Simulation summary

AlO(OH) [Cmc21] by r2SCAN+rVV10 => vacuum-level shift from one side of a freestanding layer to the other 0.00 eV
RhTeCl [C2/m] by r2SCAN+rVV10 => vacuum-level shift from one side of a freestanding layer to the other 0.00 eV
Na2Hf(OH)6 [R-3, no. 148] by r2SCAN+rVV10 => vacuum-level shift from one side of a freestanding layer to the other 0.00 eV
AlOCl [Pca21] by r2SCAN+D4 => vacuum-level shift from one side of a freestanding layer to the other 0.00 eV
Mg2Al2Se3S2 [P-3m1, no. 164] by r2SCAN+rVV10 => vacuum-level shift from one side of a freestanding layer to the other 0.00 eV
PbFCl-type strontium fluoroiodide by rev-vdW-DF2 => vacuum-level shift from one side of a freestanding layer to the other 0.00 eV
FeOCl-type titanium nitride iodide by r2SCAN+D3 => vacuum-level shift from one side of a freestanding layer to the other 0.00 eV
Mg(HF)2(BF4)2 [P21/c, no. 14] by r2SCAN+rVV10 => vacuum-level shift from one side of a freestanding layer to the other 0.00 eV
LiInP2Se6 [C2, no. 5] by vdW-DF-cx => vacuum-level shift from one side of a freestanding layer to the other 0.00 eV